Calculated properties

| formula | symmetry | case | method | remark | formation energy E_f [eV] |
|---|---|---|---|---|---|
| Al2MgSe4 | I-4 | neutral Al vacancy (site 1 of 2), 35-atom cell, μi = μi(pure element) | r²SCAN | - | 5.68 |
| Sc2CoSi2 | C2/m | neutral Sc vacancy (10-fold site), 30-atom cell, from the pure elements | GGA-PBEsol | - | 3.85 |
| AgHfZn14 | Amm2 | neutral Zn vacancy (next to 12 Zn), 32-atom cell, μi = μi(pure element) | GGA-PBEsol | - | 0.61 |
| Cr4InNiSe8 | F-43m | neutral Se vacancy (next to 3 Cr and 1 Ni), 28-atom cell, μi = μi(pure element) | r²SCAN | doubtful | 2.91 |
| Mg4S7SeZn4 | Pm | neutral S vacancy (site 7 of 7), 32-atom cell, μi = μi(pure element) | PET-MAD-S 1.6 (machine-learned potential) | - | 4.60 |
| CaK2O4Sn | P2/m | neutral K vacancy (site 1 of 2), 32-atom cell, μi = μi(pure element) | r2SCAN+D3(BJ)-ATM | - | 3.48 |
| HfSSe3Ti | - | neutral Ti vacancy in a sheet, 36-atom cell, μi = μi(pure element) | GGA-PBEsol | - | 5.80 |
| Ag2Au3Bi3 | P63/mcm | neutral Ag antisite on the Au site, 32-atom cell, μi = μi(pure element) | r2SCAN+SOC | doubtful: the cells may differ in a second way, such as a distortion that only some of them made, so their differences needn't come from the stated change | 0.07 |